CaTaCo₅Ni₅ (Cmm2)
functional: SCAN
remark: doubtful: it includes the strain energy of another functional's geometry
formation energy: 0.11 eV/atom

CuGe₂Zn₃O₆ (P4mm), in the CuGe₂Sn₃O₆ lattice
functional: GGA-PBE
remark: doubtful
N(E) within ~0.4 eV of E_F: 0.147 states/eV per atom
spin polarization near the Fermi level: -2.57 %

CaZrO₂Se (Amm2), in the CaTiO₂Se lattice
functional: GGA-PBE
mean NN distance: 2.290 Å
mean Zr-site bond distance (CN = 2): 2.008 Å

SnSi₄C₅ (I4̄m2), pressurized to 5 GPa
functional: HSEsol
computed minimum direct energy gap: 2.000 eV

WVN₂ (P3m1)
functional: LDA
mass density: 9.996 g/cm3
mean NN distance: 1.876 Å
unit-cell edge length a: 2.976 Å
unit-cell parameter c: 5.693 Å
mean V-site bond distance (CN = 4): 1.854 Å

manganese aluminum boride MAB phase, uniaxial [100] strain of +1.2%
functional: GGA-PBE
first-shell B bond distance (max.): 1.751 Å
average transverse strain: -0.354 %

TiGeSi2N4O2 (P1)
functional: GGA-PBE
remark: doubtful
electron effective mass m*: 1.49 m₀

SnWS₂Se₂ (Cm)
functional: rVV10
computed energy gap: 0.00 eV

1T-hafnium disulfide, -1.5% biaxial strain parallel to (0001), zero out-of-plane strain
functional: GW (G₀W₀@PBE)
computed minimum direct energy gap: 2.660 eV

ScAl₂BN₄ (Cm), in the GaAl₂BN₄ lattice
functional: r2SCAN+rVV10
computed energy gap: 1.72 eV

zinc-blende tantalum carbide
functional: r²SCAN
N(E) within ~0.2 eV of E_F: 0.317 states/eV per atom
mean Fermi speed: 7.664 10⁵ m/s

SrGe₂Si₂ (P3̄m1)
functional: PW91
average volume per atom: 23.7 A^3/atom

PdFe2 (Immm)
functional: vdW-DF2
remark: doubtful: it relaxed to a cell whose proportions differ from the given one's by over 8%; without LO-TO splitting
maximum zone-center phonon frequency (no LO-TO splitting): 244 cm⁻¹

TaW₃S₈ (Pmm2), pressurized to 4 GPa
functional: optB88-vdW
N(E) within ~0.4 eV of E_F: 0.212 states/eV per atom

Si₃P₄ (P6₃/m), pressurized to 1.5 GPa
functional: PBE+D3
average volume per atom: 21.2 A^3/atom

CaYGaO4 (I4mm)
functional: HSE06@PBE
computed minimum direct energy gap: 5.862 eV